Crystal; Symmetry; System; Method; Remark; Result; measured
HfO2 (hafnia); Pbcn, No. 60; temperature: 300; Boltzmann equation in r2SCAN; -; "mean lattice thermal conductivity at 300 K by the Boltzmann equation in r2SCAN 13.26 W/(m K); lattice thermal conductivity in its worst direction at 300 K by the Boltzmann equation in r2SCAN 9.67 W/(m K); ratio of the best direction's lattice thermal conductivity to the worst's at 300 K by the Boltzmann equation in r2SCAN 1.57; mean width of the phonons, as a share of their frequency, at 300 K by the Boltzmann equation in r2SCAN 1.34 %; share of the lattice thermal conductivity that is tunnelling between modes at 300 K by the Boltzmann equation in r2SCAN 2.43 %"; HfO2 (phase not stated): thermal conductivity = 1.7 W/(m K)
MgRu2Ir3; P-6m2, No. 187; -; r²SCAN; -; "density 15.63 g/cm³; energy above competing phases 110 meV/atom; cohesive energy 6.04 eV/atom; states at Fermi level 0.71 per eV per atom"; -
Sc(C2H3O3N2)(OH)F; P21; start: r²SCAN; GW (G₀W₀@r2SCAN); -; computed band gap 8.10 eV; -
Hf3AlN; Cmcm, No. 63; -; r²SCAN; -; "shear modulus 108 GPa; Young's modulus 264 GPa"; Hf3AlN (phase not stated): shear modulus = 100 GPa (ceramic), Young's modulus = 246 GPa (ceramic)
cubic antiperovskite Sr3SiO; -; (100)-oriented surface; r2SCAN+rVV10; -; surface energy 0.96 J/m2; -
V2WC3; P6_3/mmc, No. 194; -; PBEsol; -; "density 9.51 g/cm³; energy above competing phases 40 meV/atom; states at Fermi level 0.24 per eV per atom"; -
Mg2GeTe4; Pnma, No. 62; gap: HSE06, wavelength: 248, period: 100, width: 30, height: 150; an index that was given by hand; with an index that was given by hand; "wire-grid extinction ratio at 248 nm 62.9 dB; wire-grid transmittance at 248 nm 41 %; film's refractive index n at 248 nm 2.78; film's extinction coefficient k at 248 nm 1.62"; -
Cd2SbAs; P212121; temperature: 300; r2SCAN+rVV10; -; "lattice thermal conductivity in its best direction at 300 K by the Boltzmann equation in r2SCAN 1.10 W/(m K); mean lattice thermal conductivity with one isotope of each element at 300 K by the Boltzmann equation in r2SCAN 0.99 W/(m K); share of the heat-carrying phonons' scattering that is by four-phonon collisions at 300 K by the Boltzmann equation in r2SCAN 14.0 %; free path beyond which half of the heat is carried at 300 K by the Boltzmann equation in r2SCAN 53.5 nm; lattice thermal conductivity along a at 300 K by the Boltzmann equation in r2SCAN 0.90 W/(m K); lattice thermal conductivity along b at 300 K by the Boltzmann equation in r2SCAN 0.97 W/(m K)"; -
MgAl2Zr7N11; Cm; -; r²SCAN; -; "width of the hyperbolic range of photon energy 0.27 eV; chroma C* 9; lightness L* 50; redness a* -2; yellowness b* -8; least plasma energy over polarisations 0.12 eV"; -
CdSiO3 (cadmium metasilicate); P2_1/c, No. 14; -; r2SCAN+rVV10; -; "density 4.98 g/cm³; energy above competing phases -4 meV/atom; cohesive energy 5.34 eV/atom"; density = 4.928 g/cm³
Ti4NbN4; P3m1, No. 156; -; r²SCAN; -; "spread of the superconducting gap over the Fermi surface in r2SCAN, with any correction for spin-orbit coupling 41 %; London penetration depth without defects in r2SCAN, with any correction for spin-orbit coupling 55 nm; coherence length without defects in r2SCAN, with any correction for spin-orbit coupling 43 nm; product of λ and the phonons' mean square energy in r2SCAN, with any correction for spin-orbit coupling 1107 meV²; logarithmic mean energy of the phonons that couple 32.1 meV"; -
PbWO4 (PWO); I4_1/amd, No. 141; -; HSE06; -; computed least direct gap 4.78 eV; PbWO4 (scheelite, I41/a): band gap = 3.9 eV
Ca6CBi2; Fm-3m, No. 225; (100)-oriented surface; r²SCAN; may be polar; surface energy 0.76 J/m2; -
alumotantite (aluminium tantalate); -; -; HSE06; -; formation energy -3.04 eV/atom; -
Bi4Ge3Se6S6; R3c, No. 161; -; r²SCAN; -; magnetic moment 0.00 μB/atom; -
Ge2SiAs2; C2/m, No. 12; (201)-oriented surface; r²SCAN; -; surface energy 0.26 J/m2; -